DFT results

Formula; Theory; Remark; Effective work function [eV]
crystalline Zr3HfN4 on amorphous HfO2 with 2 O/nm² between them; r2SCAN; "a learned potential made the glass; this method failed its lab check"; 3.894
a-Al2O3/crystalline Hf3MoN4 interface, with 7 interfacial O atoms per nm²; r2SCAN; "a learned potential made the glass; this method failed its lab check"; 5.427
a-ZrO2/crystalline ScWC2 interface, with 2 interfacial O atoms per nm²; r2SCAN; "a learned potential made the glass; this method failed its lab check"; 3.756
a-ZrO2/Ti3Y interface; r2SCAN; "a learned potential made the glass; this method failed a lab check: effective work function on HfO₂"; 3.589